Computed values

TlAg2RuCl6 [R-3]; r2SCAN+rVV10; electron effective mass m*: 7.00 m_0